{"formula": "amorphous InGaZnO₄ with a low mass density of 5.24 g cm⁻³", "case": "O atom (bonded to 2 In and 2 Ga; to 1 In and 2 Ga without the defect; 3.84 Å from the defect) at interstitial H (charge -1; as a hydroxyl; nearest metals In at 2.4 Å, In at 2.5 Å, Zn at 2.6 Å, Zn at 2.8 Å and Ga at 3.1 Å)", "xc": "HSE06 on r2SCAN geometries", "remark": "such values missed their lab check; a learned potential made the glass; metals trap two of the electrons, and in HSE06 such forms are almost never as stable as charge +1; includes a lasting rearrangement of the glass", "C_Q (e²qQ/h) of ¹⁷O [MHz]": -4.79}